With r2SCAN+rVV10, we obtain for a rearranged form of fluorinated α-Al2O3(1-102), with terminal F and bridging F, after replacing 0.8 O per nm² by 2 F each (1.22 nm² cell) (remark: a rebuilt layer, which a real surface needn't reach) an E$_{VBM}$ − E$_{vac}$ for the upper half of the slab of -9.19 eV and a local LUMO energy in the slab's upper half (vacuum level as zero) of -3.03 eV.
Calculations on Cl-substituted TiO$_{2}$-terminated tetragonal SrTiO$_{3}$(001), initially bare, with 5.0 O per nm² each swapped for 2 Cl (1.21 nm² slab cell) with r2SCAN+rVV10 (remark: a rebuilt layer, which a real surface needn't reach) yield an E$_{VBM}$ − E$_{vac}$ for the upper half of the slab of -7.14 eV and a local LUMO energy in the slab's upper half (vacuum level as zero) of -4.74 eV.
With HSE06//r2SCAN+rVV10, we obtain for GaN(10$\bar{1}$0) terminated by one OH per top Ga and one H per top N, after OH→Br substitution of 1.0 per nm² (0.99 nm² slab cell) an E$_{VBM}$ − E$_{vac}$ for the upper half of the slab of -7.37 eV and a local LUMO energy in the slab's upper half (vacuum level as zero) of -3.54 eV.